Calculations on monoclinic ScAlNb<sub>2</sub>O<sub>8</sub> in No. 8 with HSE yield a calculated widest gap near the Fermi level of 4.955 eV and a calculated gap between filled and empty levels of 4.955 eV.
Calculations on a (100)-oriented tetragonal ScPtPdZn surface in No. 119 (8.2 Å film) with GGA-PBEsol yield a work function of 4.14 eV.